Calculated properties

Task: estimate the HSE06 hybrid DFT result for CsSnFBr2 [P21/m].
Answer: theoretical E_gap 3.61 eV

Task: estimate the r2SCAN meta-GGA result for SrAgSi [I-4m2].
Answer: theoretical E_gap 0.00 eV

Q: What does PBE0 give for RbTlInNbTe4 [I222] (same cell size and shape as CsTlInNbTe4)?
A: The theoretical E_gap is 2.40 eV.

Q: What does DFT-LDA give for Ga4AlP3NSb [Cm]?
A: The theoretical E_gap is 0.00 eV.